First-principles data

Q: What does r2SCAN meta-GGA give for near-interface V_O, monoclinic ZrO2(001) on amorphous SiO2 (distance to interface 1 = 4.9 Å, in a-SiO2, Si coordination number 2) (remark: one site in one model; a metastable level in HSE06; the same calculation in HSE06 missed its lab check)?
A: The Et − EV (+2/+1, m-ZrO2) is 1.16 eV and the Et − EV (+1/0, m-ZrO2) is 0.63 eV.